BSe [Cmc21] by r2SCAN+D4 => shear modulus 33 GPa, Young's modulus 78 GPa
Zn3Al6SiP4Se8 [P2] by DFT (r2SCAN) => bulk modulus 58 GPa
Al2PI2Br [I-42d] by PBE0 => magnetic moment 0.00 μB per atom
TlCa3InTe4 [P3m1] by DFT (r2SCAN) => density 5.24 g/cm³, energy above competing phases 30 meV/atom, cohesive energy 3.57 eV/atom
Y<sub>2</sub>Ir [Fm-3m], (331) slab by DFT (r2SCAN) => surface energy 1.05 J/m²
SrCaN [P3m1], (0001) surface by r2SCAN+rVV10 => surface energy 0.50 J/m²
ZnMnAs<sub>2</sub>O<sub>7</sub> [P2<sub>1</sub>/c] by r2SCAN+U => magnetic moment 0.00 μB per atom
BeBCN<sub>3</sub> [C222<sub>1</sub>] by DFT (r2SCAN) => density 3.40 g/cm³, energy above competing phases 136 meV/atom, cohesive energy 6.04 eV/atom
CrSi<sub>11</sub>O<sub>25</sub> [P1], (100) slab, no spin by DFT (r2SCAN) (remark: may be polar) => surface energy 1.28 J/m²
Na<sub>2</sub>GeTeO<sub>6</sub> [R3] by DFT (r2SCAN) => magnetic moment 0.00 μB per atom
Mg2AlSbO6 [R3], (0001) surface by DFT (r2SCAN) => surface energy 1.11 J/m²
La3CuSnSe3 [Cc, No. 9] by DFT (r2SCAN) => formation energy -1.64 eV per atom
RbHf<sub>4</sub>Zr<sub>2</sub>TiN<sub>8</sub> [R-3m] by DFT (r2SCAN) => volume 12.5 Å³ per atom
La<sub>4</sub>Bi<sub>2</sub>O<sub>9</sub> [P1] by DFT (r2SCAN) => formation energy -2.82 eV per atom
Ca<sub>7</sub>Mg<sub>2</sub>Te<sub>4</sub>Se<sub>5</sub> [P-3m1] by G0W0 with spin-orbit coupling => calculated band gap 2.93 eV
NiAs-type VP [P63/mmc] by r2SCAN+rVV10 => largest atomic moment 1.09 μB, magnetisation 0.00 T, size of the spin polarisation at Fermi level 0.00 %, lead of parallel spins over the best other order -47 meV per magnetic atom